Ta2AlC (P63/mmc), Nb on Ta's site / r²SCAN / magnetic moment on the Nb atom 0 μB / relaxation volume ΔV_rel 0.6 Å^3 / d_min(Nb-C) 2.19 Å / d_min(Nb-Al) 2.84 Å